crystal  symmetry  functional  remark  formation energy [eV/atom]  measured
NiVSi  No. 216  DFT (LDA)  -  -0.37  -
ordered ZrS1.5Se0.5  No. 156  DFT (LDA)  doubtful: it includes the strain energy of another functional's geometry  -1.59  -
Pb2ZrTiO6  Imm2  DFT-PBE  doubtful: it includes the strain energy of another functional's geometry  -2.35  -
Al9NbTa2  No. 12  DFT-PBEsol  doubtful: it includes the strain energy of another functional's geometry  -0.36  -
Ge3SiS8  R-3m  DFT (LDA)  -  -0.44  -
Pb2Mo  No. 180  DFT (LDA)  -  0.59  -
Pb2NiMnY2  No. 115  PET-OMat-S (machine-learned potential)  -  -0.29  -
YHfCoNi  Pmc21  SevenNet-0 (machine-learned potential)  -  -0.33  -
Sc2TaNbO8  P2  DFT (LDA)  doubtful: it includes the strain energy of another functional's geometry  -3.53  -
VMnLiO4  No. 63  PBE+U  -  -2.38  -
HgCu2SiSe4  No. 82  PET-MAD-S 1.6 (machine-learned potential)  -  -0.33  -
Zr2SnGeO8  No. 115  DFT-PBEsol  -  -2.49  -
BaSr2Sn3O9  P4/mmm  optB88-vdW  -  -2.52  -
Ta2ScLaO8  No. 8  MACE-MPA-0 (machine-learned potential)  -  -3.33  -
anti-K2NiF4-type Sr4P2O  -  SevenNet-l3i5 (machine-learned potential)  -  -1.55  -
SnAg2Cd  No. 216  PET-OMat-S (machine-learned potential)  -  0.07  -
SnRbI3  No. 221  PBE+SOC  -  -0.99  -
GeMgSeTe  No. 123  PET-OMAD-S (machine-learned potential)  -  -0.59  -
MoN  No. 194  DFT-r2SCAN  -  -0.50  MoN (phase not stated): formation enthalpy = -70 kJ/mol
ScLiS2  No. 187  MACE-MPA-0 (machine-learned potential)  -  -1.60  -
LaK3Cl6  No. 225  vdW-DF-cx  -  -2.29  -
Pb3Mg2S4Se  No. 44  DFT (LDA)  -  -0.90  -
SnHfSO  No. 156  SevenNet-0 (machine-learned potential)  doubtful: it relaxed to a cell whose proportions differ from the given one's by over 8%  -1.58  -
Ga8P3As2Sb3  No. 6  DFT-PBE  -  -0.25  -
Zn3Sn2MgSe6  No. 157  PET-OMat-S+D3(BJ) (machine-learned potential)  -  -0.53  -
Pb2InLiO6  No. 25  DFT-PBEsol  -  -1.10  -
GeSc2Se2Te2  I-4m2  DFT-r2SCAN  -  -1.12  -
Ti2SnPb3O9  No. 123  LAK  doubtful: it includes the strain energy of another functional's geometry  -2.33  -
Cu4In3GaO8  C2/m  DFT-PBEsol  -  -1.23  -
SnPbBa2O6  No. 12  DFT-PBE  -  -1.93  -
Ga5P2As2Sb  No. 8  PET-OMAD-S+D3(BJ) (machine-learned potential)  -  -0.25  -
IrRuGeSi  No. 99  DFT-PBEsol  -  -0.36  -